{"formula": "Cu2AuI3", "sg": "P3m1", "case": "ε_[11-20] = -2.4%, uniaxial", "xc": "PBE+D3(BJ)", "remark": "doubtful: the differences between the cells may be largely numerical noise or rounding", "m_h* (harmonic average over directions) [m_0]": 0.361}
{"formula": "potassium tetrafluorogallate", "sg": "I-4m2", "xc": "r2SCAN meta-GGA", "m_h* (harmonic average over directions) [m_0]": 4.186}
{"formula": "Sn2TiZrS8", "case": "freestanding sheet", "xc": "DFT (PBEsol)", "m_h* (harmonic average over directions) [m_0]": 0.625}
{"formula": "GaSr6N5", "sg": "P6_3/mcm", "xc": "DFT (PBE)", "m_h* (harmonic average over directions) [m_0]": 2.337, "G_H [GPa]": 27.72, "Young's modulus (Voigt–Reuss–Hill average) [GPa]": 72.10, "C11 [GPa]": 113.5, "C12 [GPa]": 45.45}